* Cs2BaSrBi2 (P-4m2): r2SCAN+rVV10 energy relative to the composition-weighted average of CsSrBi and CsBaBi in their P4/nmm forms 8.132 meV per atom